Benchmark for Ca3Al2P4 (C2/c)

### Density
| source | value | notes |
|---|---|---|
| r²SCAN | 2.47 g/cm³ | calculated |
| HSE | 2.47 g/cm³ | calculated |
| r2SCAN+rVV10 | 2.49 g/cm³ | calculated |
| experiment | 2.474 g/cm³ | monoclinic, 200 K, calculated from X-ray cell |